We ran HSE06 with spin-orbit coupling on Bi2InCdBa in R-3m, no. 166 and found that its Weyl node separation (nodes closest to EF, HSE06) is 0.00 Å⁻¹ and its log₁₀(ne/cm⁻³) at 300 K from HSE06 is 19.3.